DFT results

## elementary step Mo(NH3)P(PF3)4* → Mo(NH3)(PF3)4* + P* on β-Mo2N(001) (Mo/N termination)
rev-vdW-DF2 results
Mo-P bond length in the transition state (breaking bond): 3.54 Å
absolute value of the transition-state imaginary frequency, frozen slab: 36 cm-1
transition-state net Bader charge of the adsorbate: -1.35 e
E_ZPE(TS) − E_ZPE(IS): -0.02 eV